First-principles data

Formula	Space group	System	Method	Remark	Result
Ba3Cu(PF6)8	Amm2	-	HSE06+D3	the magnetic order is undecided	magnetic moment 0.02 μB/atom
InAl3P4	P-43m	-	DFT (r2SCAN)	-	magnetic moment 0.00 μB/atom
Hg3Ga2S6	P21	no spin	DFT (r2SCAN)	-	formation energy -0.49 eV/atom
CsZr14Ga4Si8Bi2	Immm	-	DFT (r2SCAN)	-	magnetic moment 0.00 μB/atom